single Cr atom inserted into an amorphous SiN:H network with 20 at.% H, E$_F$ halfway between the valence and conduction band edges
functional: HSE06 on r2SCAN geometries
remark: not checked against measurements; the glass is a bond-switching model; no lower charge was tried; the guest binds to a flaw of the glass in some cells
energetically favoured charge state: 0.00 e

Si (Fd-3m, no. 227), interstitial H in the core of the full 60° dislocation, Burgers vector 1/2⟨110⟩, line along ⟨110⟩, glide plane (111), core structure: glide set, with a 5/7 ring and its core atoms paired along the line, one defect per 15.4 Å of line
functional: HSE06 on r2SCAN geometries
remark: not checked against measurements
equilibrium charge state q at the dislocation core for E$_F$ = E$_{VBM}$ + E$_g$/2: 0.00 e
thermodynamically stable defect charge state in bulk, midgap Fermi level: 1 e
ε(+1/0) − E$_{VBM}$,bulk at the core: 0.46 eV
(+1/-1) transition level above the bulk valence band maximum for the defect in bulk material: 0.81 eV

an extra Ni atom in porous organosilicate glass (SiCOH) with two methyl groups to three Si, Fermi level at mid-gap
functional: HSE06 on r2SCAN geometries
remark: not checked against measurements; the glass is a bond-switching model; a higher charge may be more stable
energetically favoured charge state: 1 e

Ge_i in amorphous Ta$_2$O$_5$, E$_F$ halfway between the valence and conduction band edges
functional: HSE06 on r2SCAN geometries
remark: not checked against measurements; a learned potential made the glass
energetically favoured charge state: 4 e

Ta_i in amorphous Si$_2$N$_2$O, E$_F$ halfway between the valence and conduction band edges
functional: r2SCAN meta-GGA
remark: not checked against measurements; a learned potential made the glass; the guest binds to a flaw of the glass in some cells
energetically favoured charge state: 1 e

La_i in amorphous HfSiO$_4$, E$_F$ halfway between the valence and conduction band edges
functional: r2SCAN+rVV10 on r2SCAN geometries
remark: not checked against measurements; a learned potential made the glass
energetically favoured charge state: 3 e

Ag_i in amorphous GeSe$_2$, E$_F$ halfway between the valence and conduction band edges
functional: r2SCAN+rVV10 on r2SCAN geometries
remark: not checked against measurements; a learned potential made the glass; no lower charge was tried; the guest binds to a flaw of the glass in some cells
energetically favoured charge state: -1 e

Ga_i in amorphous Ta$_3$N$_5$, E$_F$ halfway between the valence and conduction band edges
functional: DD-PBE0 on r2SCAN geometries
remark: not checked against measurements; a learned potential made the glass
energetically favoured charge state: 3 e

an extra W atom in amorphous Ta3N5, Fermi level at mid-gap
functional: r2SCAN meta-GGA
remark: not checked against measurements; a learned potential made the glass
energetically favoured charge state: 6 e

Ge (Fd-3m, no. 227), helium interstitial at the 90° Shockley partial, Burgers vector 1/6⟨112⟩, line along ⟨110⟩, glide plane (111), core structure: glide set, with the single-period reconstruction, one defect per 16.1 Å of line
functional: HSE06 on r2SCAN geometries
remark: not checked against measurements; an electronic state is unsure
equilibrium charge state q at the dislocation core for E$_F$ = E$_{VBM}$ + E$_g$/2: 0.00 e
thermodynamically stable defect charge state in bulk, midgap Fermi level: 0.00 e

one Mn interstitial in organosilicate glass (SiCOH) with one CH3 per Si, E$_F$ halfway between the valence and conduction band edges
functional: r2SCAN meta-GGA
remark: not checked against measurements; the glass is a bond-switching model; a higher charge may be more stable; no lower charge was tried
energetically favoured charge state: 0.00 e

an extra Ir atom in amorphous MgAl2O4, Fermi level at mid-gap
functional: DD-PBE0 on r2SCAN geometries
remark: not checked against measurements; a learned potential made the glass
energetically favoured charge state: 1 e